Computed values

[r²SCAN] rutile-type iridium dioxide: formation energy = -0.95 eV/atom [measured: formation enthalpy -241.5 kJ/mol (298 K)]